Calculated properties

* TiN (100) on top of ZrAl3 (001): r2SCAN+rVV10 W_sep 1.68 J m⁻², minimum interfacial distance 2.16 Å, ΔΦ (film relative to the substrate) -1.45 eV
* P6/mmm NbB2(10-11) on P212121 BaSiO3(001): r2SCAN+rVV10 (remark: this method failed a lab check: work of separation) W_sep 0.822 J m⁻²
* cubic GeTe (100) on top of AgCl (100): r2SCAN+rVV10 W_sep 0.523 J m⁻², minimum interfacial distance 2.77 Å, interface dipole -0.730 eV
* RbI (100) on top of hexagonal MoS2 (0001): r2SCAN+rVV10 W_sep 0.234 J m⁻², minimum interfacial distance 3.57 Å, interface dipole -0.167 eV
* Ag (110) on top of Bi2TeO5 (100): r2SCAN+rVV10 (remark: this method failed a lab check: work of separation) W_sep 0.629 J m⁻²
* NaLuS2 (10-14) on top of tetragonal BaTiO3 (110), coincidence cell 3: r2SCAN+rVV10 W_sep 0.900 J m⁻², minimum interfacial distance 2.12 Å, interface dipole 0.762 eV
* TaSi2 (10-10) on top of Ca3SnO (110): r2SCAN+rVV10 (remark: this method failed a lab check: work of separation) W_sep 2.11 J m⁻²
* P63/mmc Tl(10-10) on I4mm Pb2ZrTiO6(110) [perovskite (100)]: r2SCAN+rVV10 (remark: this method failed a lab check: work of separation) W_sep 0.545 J m⁻²
* YB4 (110) on top of Ta3N5 (001): r2SCAN+rVV10 (remark: this method failed a lab check: work of separation) W_sep 3.46 J m⁻²
* Bi4Se3 (0001)/BaBr2 (001): r2SCAN+rVV10 with HSE06 band edges (remark: this method failed a lab check: a barrier's change between two metals on one substrate) ΦBn 2.87 eV, ΦBp 2.32 eV
* Mg(OH)2 on BiITe: r2SCAN+rVV10 with HSE06 band edges (remark: this method failed a lab check: barrier for holes) valence band lineup (bottom layer measured from the top layer) -0.0827 eV
* Ti3SiC2 (0001) on top of InP (111)B: r2SCAN+rVV10 minimum interfacial distance 2.44 Å, interface dipole -0.416 eV
* K2PtS2 (011) on top of ZnO (11-20): r2SCAN+rVV10 W_sep 0.719 J m⁻², minimum interfacial distance 2.51 Å, interface dipole -1.96 eV
* R-3m Sb2Te2Se(0001) on Fm-3m PrN(100): r2SCAN+rVV10 with HSE06 band edges (remark: 4f levels left out) valence band lineup (film measured from the substrate) -0.198 eV, conduction band lineup (film measured from the substrate) -0.409 eV
* C2/m TaAs2(100) on P31c Si3N4(10-10): r2SCAN+rVV10 with HSE06 band edges (remark: this method failed a lab check: a barrier's change between two metals on one substrate) ΦBn 4.13 eV, ΦBp 2.01 eV
* MnPt (101)/Zn2PN3 (100): r2SCAN+rVV10 with HSE06 band edges (remark: this method failed a lab check: a barrier's change between two metals on one substrate) ΦBn 2.14 eV, ΦBp 2.07 eV